We ran r2SCAN on LuAlSi (space group #63) and found that its shear modulus is 72.8 GPa and its Young's modulus is 175 GPa. We ran r2SCAN+rVV10 on TlPrHgTe$_{3}$ (space group #160) and found that its shear modulus is 12 GPa and its Young's modulus is 32.4 GPa. When RbNa$_{2}$SbS$_{4}$ (space group #121) is calculated with PBE, the shear modulus is 8.8 GPa and the Young's modulus is 23 GPa. We ran r2SCAN on Pt$_{2}$BeAl (space group #4) and found that its shear modulus is 62 GPa and its Young's modulus is 169 GPa. We ran r2SCAN on ReO(PO$_{4}$) (space group #15) and found that its shear modulus is 66 GPa and its Young's modulus is 159 GPa. In experiments on Ta2N (P63/mmc), the Young's modulus is 350 GPa (as-sputtered, less dense than annealed film, on sapphire, nanoindentation). When ditantalum nitride (space group #58) is calculated with PBE, the shear modulus is 135.7 GPa and the Young's modulus is 350 GPa. We ran PBE on NaIn$_{2}$AlF$_{6}$ (space group #225) and found that its shear modulus is 11.6 GPa and its Young's modulus is 32 GPa. When K6F7 (space group P-1) is calculated with r2SCAN+rVV10, the shear modulus is 11 GPa and the Young's modulus is 28 GPa. We ran PBE on A15 triniobium aluminide and found that its shear modulus is 31 GPa and its Young's modulus is 88 GPa. We ran r2SCAN on GdCu$_{2}$In (space group #225) and found that its shear modulus is 39 GPa and its Young's modulus is 103 GPa. We ran PBE on Sc2RuIn (space group P4/mmm) and found that its shear modulus is 49 GPa and its Young's modulus is 125 GPa. When ZrCoGa$_{5}$ (space group #123) is calculated with r2SCAN, the shear modulus is 63 GPa and the Young's modulus is 161 GPa.